C$_{11}$H$_{12}$ClF$_{3}$N$_{2}$O$_{2}$RuS [P$\bar{1}$, #2] by r²SCAN+rVV10 → 3p orbital population per Cl atom (occupied states) 5.5, Cl 3p-band center vs. VBM (occupied states) -1.77 eV, 2p orbital population per F atom (occupied states) 5.0, F 2p-band center vs. VBM (occupied states) -6.95 eV
Zn4B6O12Se [I-43m] by r²SCAN → 4p orbital population per Se atom (occupied states) 5.2, Se 4p-band center vs. VBM (occupied states) -1.39 eV